First-principles data

amorphous In-Ga-Zn oxide (In:Ga:Zn = 3:1:1), O atom (bonded to 3 In and 1 Ga; 2.94 Å from the defect) at interstitial H (charge -1; as H on metal; nearest metals Zn at 1.6 Å, In at 1.9 Å, In at 3.0 Å, In at 3.4 Å and In at 3.5 Å) | LAK on r2SCAN geometries (remark: such values missed their lab check; a learned potential made the glass; usually not the lowest form at this charge) | quadrupole coupling C_Q of ¹⁷O -1.48 MHz